formula	symmetry	system	method	remark	top zone-centre optical mode [cm-1]
ordered Cs₁.₅Rb₀.₅S	P4̄m2	-	SevenNet-l3i5 (machine-learned potential)	without LO-TO splitting	155
FIrSe	P3m1	-	rev-vdW-DF2	without LO-TO splitting	318
CuF₆Ta	P4₂/mcm	-	PET-MAD-S 1.6 (machine-learned potential)	without LO-TO splitting	675
Hf8Ru3Pd	P4/mmm	-	DFT-PBEsol	without LO-TO splitting	180
As₂Cd₂Sr	P3̄m1	+1.6% strain along the [0001] axis, no transverse cell relaxation	SevenNet-0 (machine-learned potential)	without LO-TO splitting	148
Al₂As₃Ga₂Sb	P3m1	-	HISS	without LO-TO splitting	379
IrMo₃N	Pm3̄m	-	PET-OMat-S (machine-learned potential)	without LO-TO splitting	630
Li2HCl	R-3m	+3% biaxial strain in the (0001) plane	WC	without LO-TO splitting	727
HgSSeZn	R3m	-	DFT (LDA)	without LO-TO splitting	310
AuGa₂Ta	P4/mmm	-	DFT-PBEsol	without LO-TO splitting	209
C₈H₁₈N₂O₄	C2/m	under 2 GPa	PET-OMat-S+D3(BJ) (machine-learned potential)	without LO-TO splitting	3093
AlMgNbRu	F4̄3m	-	N12	without LO-TO splitting	369
Al₃CuP₂S₂	P4̄m2	-	DFT-PBEsol	without LO-TO splitting	476
InAlPAs	Pmn21	on the lattice of InGaPAs	DFT-r2SCAN	without LO-TO splitting	421
O₃TiV	Pm3̄m	-	DFT-PBEsol	not the ground state; without LO-TO splitting	707
AgAl₂Se₄	P4̄2m	-	DFT (LDA)	without LO-TO splitting	396